DFT results

crystal & symmetry & system & theory & remark & E$_{surf}$ [J/m²] \\
\hline
manganese vanadium tungsten selenide MnVW$_{4}$Se$_{12}$ & P$\bar{6}$, No. 174 & (11$\bar{2}$5) surface & r²SCAN+rVV10 & may be polar & 0.9 \\
lutetium scandium tungsten nitride Lu$_{2}$Sc$_{4}$WN$_{8}$ & C2/m, No. 12 & (121) surface & DFT-LDA & may be polar & 2.2 \\